First-principles data

Cs4Bi2MnCl12 (R-3m) by r2SCAN+U+rVV10 -> convex hull distance ΔE_hull 0.0 meV atom⁻¹, ρ 4.01 g/cm³, formation energy with SOC -1.751 eV atom⁻¹